crystal & symmetry & functional & volume per atom [Å³/atom] \\
\hline
NaIrTe2 & P63/mmc & DFT (r2SCAN) & 26 \\
ZrRu₂In & Cmmm & DFT (r2SCAN) & 17 \\